DFT results

Within DFT-HSE06, iridium at the carbon position in silicon carbodiimide nitride (Si2CN4) [Aea2] (remark: a charge may not be stable; the carriers may be the host's own) is found to have a lowest charge state that is stable of -4 e.
Au on Ge's site in Ge4Se3S [P-1] (an ordered alloy, on the 2i site with 1 S + 2 Se neighbours at a mean 2.53 Å) was studied in DD-RSH-CAM (remark: a charge may not be stable; a further charge may be stable; this method missed its lab check), where its lowest charge state that is stable equals -3 e.